Simulation summary

## Mg9Zn2As4Te5(10-14) surface [R-3m]
r2SCAN+rVV10 results
surface energy γ: 0.69 J/m²

## Li8Mg [I4/mmm]
DFT (r2SCAN) results
mean atomic volume: 20.8 Å^3/atom

## tetragonal Y2Ge2O7
DFT (r2SCAN) results
ΔE_f: -2.85 eV atom⁻¹

## Lu3Hf2TiC4 [P-3m1]
DFT (r2SCAN) results
mean atomic volume: 16.0 Å^3/atom

## PtZnSn [F-43m]
DFT (r2SCAN) results
ΔE_f: -0.49 eV atom⁻¹

## LiDyO2 [P21/c]
DFT (r2SCAN) results
ΔE_f: -3.18 eV atom⁻¹

## D019 WCo3(20-21) surface
DFT (r2SCAN) results
work function Φ: 4.91 eV

## PaV2Si2C(001) surface [P4/mmm]
DFT (r2SCAN) results
work function Φ: 3.12 eV